Computed values

[r2SCAN with semicore states] reduced-density amorphous InGaZnO4 (ρ = 5.53 g cm⁻³), Zn atom (bonded to 4 O at 1.93 to 2.06 Å), melt-quench model no. 1, without defects (remark: such values missed their lab check; a learned potential made the glass): nuclear quadrupole coupling constant C_Q of ⁶⁷Zn = -22.3 MHz